## diamond cubic elemental silicon, Mo at a substitutional site, charge 0, spin 1, about Td symmetry, nucleus: Mo with 4 Si at 2.44 to 2.45 Å, part of the defect and with the most spin
DFT-HSE06 results
remark: transition-metal guests' couplings missed their lab check; the orbital term is left out, and may be large
isotropic ⁹⁵Mo hyperfine coupling a: 33.0 MHz
axial ⁹⁵Mo hyperfine coupling b (A∥ = a + 2b): 0.00 MHz

## monoclinic hafnium dioxide (P2₁/c), Mo at the Hf position, charge 0, spin 1, about C1 symmetry, nucleus: Mo with 7 O at 2.01 to 2.19 Å, part of the defect and with the most spin
r²SCAN on HSE06 geometries results
remark: transition-metal guests' couplings missed their lab check; the orbital term is left out, and may be large
isotropic ⁹⁵Mo hyperfine coupling a: 82.4 MHz
axial ⁹⁵Mo hyperfine coupling b (A∥ = a + 2b): -8.67 MHz